harmonic transition-state theory on RPBE//rev-vdW-DF2 run on decomposition of CH3CCH* to CH3CC* + H* on the Al/Ni termination of NiAl(110) in the presence of preadsorbed aluminum (12.8 atoms/nm²), lateral cell area: 0.94 nm² finished: 200 °C forward rate constant, log10(k/s⁻¹) = -6.5, 300 °C forward rate constant, log10(k/s⁻¹) = -3.2, 400 °C forward rate constant, log10(k/s⁻¹) = -0.8, log10 of the reverse reaction rate per site in s⁻¹ at unit coverages and 300 °C = 4.8, log10 of the probability of reaction per surface impingement from the gas at 300 °C = -10.8
harmonic transition-state theory on optB88-vdW//rev-vdW-DF2 run on reaction RhO(cod)* → Rh(cod)* + O* on Rh(111), cod: 1,5-cyclooctadiene (remark: the same calculation in rev-vdW-DF2 missed its lab check on barriers) finished: 200 °C forward rate constant, log10(k/s⁻¹) = 11.6, 300 °C forward rate constant, log10(k/s⁻¹) = 11.8, 400 °C forward rate constant, log10(k/s⁻¹) = 11.9, log10 of the reverse reaction rate per site in s⁻¹ at unit coverages and 300 °C = 10.4
harmonic transition-state theory on r²SCAN+rVV10//rev-vdW-DF2 run on bond-breaking step that turns adsorbed AlF2I into adsorbed AlFI plus fluorine adatom on Al/Rh-terminated RhAl(110) (remark: the same calculation in rev-vdW-DF2 missed its lab check on barriers; a pose with a barely broken bond is lower) finished: 200 °C forward rate constant, log10(k/s⁻¹) = 6.2, 300 °C forward rate constant, log10(k/s⁻¹) = 7.5, 400 °C forward rate constant, log10(k/s⁻¹) = 8.3, log10 of the reverse reaction rate per site in s⁻¹ at unit coverages and 300 °C = 9.3
harmonic transition-state theory on optB88-vdW//rev-vdW-DF2 run on reaction W((CH3)3CN)2(N(CH3)2)2* → W((CH3)3CN)2(N(CH3)2)* + N(CH3)2* on Si-terminated tetragonal WSi2(112) (remark: the same calculation in rev-vdW-DF2 missed its lab check on barriers) finished: 200 °C forward rate constant, log10(k/s⁻¹) = 7.5, 300 °C forward rate constant, log10(k/s⁻¹) = 8.5, 400 °C forward rate constant, log10(k/s⁻¹) = 9.3, log10 of the reverse reaction rate per site in s⁻¹ at unit coverages and 300 °C = -5.4, log10 of the probability of reaction per surface impingement from the gas at 300 °C = 0.0
harmonic transition-state theory on r²SCAN+rVV10//rev-vdW-DF2 run on reaction HCl* → Cl* + H* on Ni/Si-terminated NiSi(111) precovered with 3.5 Cl per nm², lateral cell area: 1.16 nm² (remark: the same calculation in rev-vdW-DF2 missed its lab check on clean surfaces' barriers) finished: 200 °C forward rate constant, log10(k/s⁻¹) = 9.0, 300 °C forward rate constant, log10(k/s⁻¹) = 9.5, 400 °C forward rate constant, log10(k/s⁻¹) = 9.8, base-10 logarithm of the reaction probability per incident gas molecule at 300 °C, if not blocked by the layer = -2.6
harmonic transition-state theory on optB88-vdW//rev-vdW-DF2 run on cleavage of adsorbed SiClF into adsorbed SiF and one Cl adatom on the Si-terminated (021) face of TiSi2 in the C49 structure (lattice constants ordered a < c < b) (remark: the same calculation in rev-vdW-DF2 missed its lab check on barriers) finished: 200 °C forward rate constant, log10(k/s⁻¹) = 6.6, 300 °C forward rate constant, log10(k/s⁻¹) = 7.6, 400 °C forward rate constant, log10(k/s⁻¹) = 8.3, log10 of the reverse reaction rate per site in s⁻¹ at unit coverages and 300 °C = 3.6
harmonic transition-state theory on RPBE//rev-vdW-DF2 run on reaction Ru(chd)(CO)* → Ru(CO)* + chd* on Ru(10-11), chd: 1,3-cyclohexadiene (remark: close to its periodic image, so may depend on the cell's size; the barrier may be too low, as DFT didn't follow the whole path; DFT didn't follow the whole path) finished: 200 °C forward rate constant, log10(k/s⁻¹) = 0.5, 300 °C forward rate constant, log10(k/s⁻¹) = 2.7, 400 °C forward rate constant, log10(k/s⁻¹) = 4.3, log10 of the reverse reaction rate per site in s⁻¹ at unit coverages and 300 °C = 3.6
harmonic transition-state theory on r²SCAN+rVV10//rev-vdW-DF2 run on reaction Co(CH3CH(CH2)CH3)Cl* → Co(CH3C(CH2)CH3)Cl* + H* on Al/Co-terminated CoAl(110) (remark: the same calculation in rev-vdW-DF2 missed its lab check on barriers; the energy of spin polarization is rev-vdW-DF2's; the program warned about an electronic state; the barrier may be too low, as DFT didn't follow the whole path; the saddle is mainly another motion than the bond's breaking; the slab's lower magnetic state isn't used) finished: 200 °C forward rate constant, log10(k/s⁻¹) = 10.3, 300 °C forward rate constant, log10(k/s⁻¹) = 10.8, 400 °C forward rate constant, log10(k/s⁻¹) = 11.1